Simulation summary

Al0.25Ga0.75As/GaAs(001) heterostructure with an interfacial As atom replaced by S, areal density 1.56 × 10¹⁴ cm⁻²
functional: HSE06
energy relative to the main interface site (in place of As, in the interior of GaAs): 0.08 eV
energy relative to the main interface site (in place of As, in the second atomic layer of GaAs): 0.09 eV
energy relative to the main interface site (in place of As, in the first atomic layer of Al0.25Ga0.75As): 0.00 eV
energy relative to the main interface site (in place of As, in the interior of Al0.25Ga0.75As): 0.00 eV

Bi in place of Si at the interface of PtSi(001) on Si(001), 0.84×10¹⁴ per cm²
functional: r2SCAN
remark: an idealized interface; this method failed its lab check
energy relative to the main interface site (in place of Si, in the interior of Si): 1.38 eV
energy relative to the main interface site (in place of Si, in the seventh atomic layer of Si): 1.16 eV
energy relative to the main interface site (in place of Si, in the third atomic layer of Si): 0.56 eV
energy relative to the main interface site (in place of Si, in the first atomic layer of Si): 0.00 eV
energy relative to the main interface site (in place of Si, in the interior of PtSi): 2.18 eV

selenium occupying the germanium site at the interface of GaAs grown on (110)-oriented germanium, areal density 1.46 × 10¹⁴ cm⁻²
functional: r2SCAN
energy relative to the main interface site (in place of Ge, in the interior of Ge): 0.30 eV
energy relative to the main interface site (in place of Ge, in the fourth atomic layer of Ge): 0.29 eV
energy relative to the main interface site (in place of Ge, in the second atomic layer of Ge): 0.28 eV
energy relative to the main interface site (in place of Ge, in the first atomic layer of Ge): 0.00 eV

Cl as an interstitial at the interface of In0.5Al0.5As on In0.5Ga0.5As(001), 1.44×10¹⁴ per cm²
functional: r2SCAN
energy relative to the main interface site (as an interstitial, in the interior of In0.5Ga0.5As): 0.18 eV
energy relative to the main interface site (as an interstitial, in the interface): 0.00 eV
energy relative to the main interface site (as an interstitial, in the interior of In0.5Al0.5As): 0.06 eV